Formula & Space group & Case & Method & Remark & Result \\
\hline
NiCs2H4 & No. 139 & - & MS0 & - & hole mass (harmonic mean over directions) 8.859 m_e \\
Al2B4PAs5 & Cm & neutral As vacancy (site 4 of 5), 36-atom cell, from the pure elements & r2SCAN & - & defect formation energy 2.6 eV \\
M-type gadolinium tantalate & - & copper-on-tantalum substitution, 1 in 4 & PBEsol & - & lattice constant a 6.900 Å; lattice constant b 10.97 Å; lattice constant c 5.004 Å; mean distance from the doped site to its 4 nearest neighbours 1.907 Å; change in volume per atom -1.390 % \\
Ga3Ru2Mg3 & No. 189 & platinum-on-ruthenium substitution, 1 in 6 & r2SCAN & - & density of states within about 0.4 eV of the Fermi level 0.437 states/eV per atom \\
(0001)-oriented D019 trinickel aluminide surface & - & 8.1 Å film & LDA & - & surface energy 2.4 J/m2 \\
Al3Ru2 & No. 139 & silver-on-ruthenium substitution, 1 in 10 & PBEsol & - & substitution energy 1.4 eV \\
RuTiBa2O6 & No. 139 & neutral oxygen self-interstitial, 30-atom cell, from the pure elements & MACE-MPA-0 (machine-learned potential) & - & defect formation energy 1.9 eV \\
Mg6SiO8 & Fm-3m & Sb substituting for Mg, 1 in 12 & PBEsol+D3 & doubtful: it includes the strain energy of another functional's geometry & substitution energy 8.4 eV \\